Calculations on the reaction HCOOH* → COOH* + H* on Rh(211) precovered with 1.7 acac per nm² (1.78 nm² cell, acac: acetylacetonate) with harmonic transition-state theory on r2SCAN+rVV10//rev-vdW-DF2 (remark: the same calculation in rev-vdW-DF2 missed its lab check on clean surfaces' barriers; no saddle, as the path falls straight to the products; the slab's lower magnetic state isn't used) yield a log10 of the forward rate constant in s⁻¹ at 200 °C of 12.4, a log10 of the forward rate constant in s⁻¹ at 300 °C of 12.4, a log10 of the forward rate constant in s⁻¹ at 400 °C of 12.4 and a log10 of the reverse rate coefficient in s⁻¹ per surface site at 300 °C, for unit coverages of the reacting species of 3.2.
Calculations on HCOOH* → COOH* + H* on Mo(110) already carrying 2.7 × 10¹⁴ N(CH3)2/cm² (1.12 nm² cell) with harmonic transition-state theory on r2SCAN+rVV10//rev-vdW-DF2 (remark: the same calculation in rev-vdW-DF2 missed its lab check on clean surfaces' barriers) yield a log10 of the forward rate constant in s⁻¹ at 200 °C of 11.4, a log10 of the forward rate constant in s⁻¹ at 300 °C of 11.7, a log10 of the forward rate constant in s⁻¹ at 400 °C of 12.0 and a log10 of the reverse rate coefficient in s⁻¹ per surface site at 300 °C, for unit coverages of the reacting species of 3.6.
Calculations on the reaction IrCp(CO)2* → IrCp(CO)* + CO* on Ir(111) precovered with 5.6 NH per nm² (1.61 nm² cell) with harmonic transition-state theory on RPBE//rev-vdW-DF2 (remark: the layer rearranges into a lower form than its reference; the layer has a lower arrangement that the search missed; counts from the reactant's rearranged layer; the top may be too high, as its layer is in a higher form than the reactant's; the search may have missed a lower arrangement of the layer; may be too fast, as any rise to the separated fragments isn't counted) yield a log10 of the forward rate constant in s⁻¹ at 200 °C of 6.2, a log10 of the forward rate constant in s⁻¹ at 300 °C of 7.3 and a log10 of the forward rate constant in s⁻¹ at 400 °C of 8.1.